Computed values

Crystal  Symmetry  Case  Theory  Result
AcBrClF  No. 160  at a temperature of 300 K  r2SCAN+rVV10  median heat-carrier speed in the least thermally conductive direction 0.91 km s⁻¹; median relaxation time τ of the heat carriers in the most thermally resistive direction 24 ps
Bi<sub>2</sub>Te<sub>3</sub>  No. 164  at a temperature of 300 K  r2SCAN+rVV10  median heat-carrier speed in the least thermally conductive direction 0.89 km s⁻¹; median relaxation time τ of the heat carriers in the most thermally resistive direction 83 ps
CsMnP  No. 129  at a temperature of 600 K  r2SCAN+rVV10  median group speed of heat-carrying modes in the direction of best heat conduction 1.3 km s⁻¹; median lifetime of phonons carrying heat along the best-conducting direction 7.7 ps
BaBiO(BO<sub>3</sub>)  No. 12  at a temperature of 300 K  r2SCAN  median heat-carrier speed in the least thermally conductive direction 1.2 km s⁻¹; median relaxation time τ of the heat carriers in the most thermally resistive direction 8.5 ps
SrGa<sub>2</sub>S<sub>4</sub>  No. 97  at a temperature of 300 K  r2SCAN  median heat-carrier speed in the least thermally conductive direction 1.6 km s⁻¹; median relaxation time τ of the heat carriers in the most thermally resistive direction 9.5 ps
VBr<sub>3</sub>  No. 2  at a temperature of 300 K  r2SCAN+U+rVV10  median heat-carrier speed in the least thermally conductive direction 1.1 km s⁻¹; median relaxation time τ of the heat carriers in the most thermally resistive direction 13 ps
MnGeS<sub>3</sub>  No. 14  at a temperature of 300 K  r2SCAN+rVV10  median heat-carrier speed in the least thermally conductive direction 1.6 km s⁻¹; median relaxation time τ of the heat carriers in the most thermally resistive direction 33 ps
Ca2GaSbSe5  Cmc21  at 300 K  r2SCAN+rVV10  median heat-carrier speed in the least thermally conductive direction 1.4 km s⁻¹; median relaxation time τ of the heat carriers in the most thermally resistive direction 6.8 ps
Ba<sub>2</sub>ZnAs<sub>2</sub>  No. 36  at a temperature of 300 K  r2SCAN+rVV10  median group speed of heat-carrying modes in the direction of best heat conduction 1.3 km s⁻¹; median lifetime of phonons carrying heat along the best-conducting direction 8.1 ps
TlPt<sub>2</sub>Se<sub>3</sub>  No. 164  at a temperature of 300 K  r2SCAN  median heat-carrier speed in the least thermally conductive direction 0.68 km s⁻¹; median relaxation time τ of the heat carriers in the most thermally resistive direction 32 ps
Sn<sub>2</sub>SeS  No. 11  at a temperature of 300 K  r2SCAN+rVV10  median heat-carrier speed in the least thermally conductive direction 1.1 km s⁻¹; median relaxation time τ of the heat carriers in the most thermally resistive direction 15 ps
V<sub>3</sub>As<sub>2</sub>O<sub>9</sub>  No. 100  at a temperature of 300 K  r2SCAN+U+rVV10  median group speed of heat-carrying modes in the direction of best heat conduction 3.2 km s⁻¹; median lifetime of phonons carrying heat along the best-conducting direction 17 ps
hexagonal antiperovskite Ba<sub>3</sub>BiN  -  at a temperature of 300 K  r2SCAN+rVV10  median heat-carrier speed in the least thermally conductive direction 1.1 km s⁻¹; median relaxation time τ of the heat carriers in the most thermally resistive direction 8.8 ps
Li<sub>2</sub>ZnGeO<sub>4</sub>  No. 31  at a temperature of 300 K  r2SCAN  median heat-carrier speed in the least thermally conductive direction 2.2 km s⁻¹; median relaxation time τ of the heat carriers in the most thermally resistive direction 31 ps
ZrSe<sub>3</sub>  No. 11  at a temperature of 600 K  r2SCAN+rVV10  median group speed of heat-carrying modes in the direction of best heat conduction 2.0 km s⁻¹; median lifetime of phonons carrying heat along the best-conducting direction 6.1 ps
K<sub>2</sub>SnAs<sub>2</sub>S<sub>6</sub>  No. 147  at a temperature of 600 K  r2SCAN+rVV10  median group speed of heat-carrying modes in the direction of best heat conduction 1.7 km s⁻¹; median lifetime of phonons carrying heat along the best-conducting direction 2.4 ps
NiGeSe<sub>3</sub>  No. 12  at a temperature of 300 K  r2SCAN+rVV10  median heat-carrier speed in the least thermally conductive direction 0.85 km s⁻¹; median relaxation time τ of the heat carriers in the most thermally resistive direction 25 ps
NbO2I  Pnma  at 600 K  r2SCAN+rVV10  median heat-carrier speed in the least thermally conductive direction 1.5 km s⁻¹; median relaxation time τ of the heat carriers in the most thermally resistive direction 36 ps
CaW<sub>2</sub>O<sub>6</sub>  No. 12  at a temperature of 600 K  r2SCAN+U  median group speed of heat-carrying modes in the direction of best heat conduction 2.1 km s⁻¹; median lifetime of phonons carrying heat along the best-conducting direction 4.1 ps
TiS3  P21/m  at 600 K  r2SCAN+rVV10  median heat-carrier speed in the least thermally conductive direction 2.3 km s⁻¹; median relaxation time τ of the heat carriers in the most thermally resistive direction 23 ps
Bi<sub>4</sub>MgTe<sub>7</sub>  No. 164  at a temperature of 300 K  r2SCAN+rVV10  median heat-carrier speed in the least thermally conductive direction 0.74 km s⁻¹; median relaxation time τ of the heat carriers in the most thermally resistive direction 68 ps
BiSb<sub>3</sub>Te<sub>6</sub>  No. 8  at a temperature of 300 K  r2SCAN+rVV10  median heat-carrier speed in the least thermally conductive direction 0.82 km s⁻¹; median relaxation time τ of the heat carriers in the most thermally resistive direction 33 ps
FeAl<sub>2</sub>TeO<sub>8</sub>  No. 65  at a temperature of 600 K  r2SCAN+U  median heat-carrier speed in the least thermally conductive direction 3.1 km s⁻¹; median relaxation time τ of the heat carriers in the most thermally resistive direction 5.6 ps
Hg2As3Br  C2/c  at 300 K  r2SCAN+rVV10  median heat-carrier speed in the least thermally conductive direction 0.93 km s⁻¹; median relaxation time τ of the heat carriers in the most thermally resistive direction 18 ps